## Ni<sub>4</sub>TiMg (F-43m)
DFT-LDA results
volume: 12 Å³/atom